Simulation summary

compound & space group & method & remark & result \\
\hline
Sr3Bi2O3Te3 & R3m, No. 160 & DFT-HSE06 & - & calculated energy band gap 1.33 eV \\
SmO(OH) & P2_1, No. 4 & DFT-r2SCAN & 4f moments left out & magnetization M 0.00 μB/atom \\
CeMgNi4 & F-43m & DFT-r2SCAN & - & formation enthalpy -0.33 eV/atom \\
CuZnSb & F-43m, No. 216 & DFT-r2SCAN & - & formation enthalpy 0.13 eV/atom \\
tetragonal PbSnF4 & - & the Bethe-Salpeter equation (on r2SCAN's bands) & - & total oscillator strength of the lowest bright exciton 6.80 per nm³; singlet–triplet energy gap ΔEST 555.1 meV; BSE binding energy of the lowest singlet exciton 0.658 eV; first bright exciton energy above S1 0.000 meV \\
NH4ClO3 & R3m, No. 160 & DFT-HSE06 & - & calculated minimum direct energy gap 7.05 eV \\
NaLuO2 & R-3m, No. 166 & r2SCAN+rVV10 & - & cell volume per atom 12.9 Å^3/atom \\
Ba3AsBr3 & P2/m, No. 10 & r2SCAN+rVV10 & - & magnetization M 0.00 μB/atom \\